First-principles data

compound	symmetry	case	functional	strain energy [meV atom⁻¹]	average in-plane stress (tensile positive) [GPa]
Hf3ZrO8	Pmm2	-2.4% biaxial strain in the (100) plane	MACE-MPA-0 (machine-learned potential)	10.64	-6.526
GeSi3O8	C2/m	biaxial ε∥ = +2%, (100) plane	PET-MAD-S 1.6 (machine-learned potential)	11.44	11.00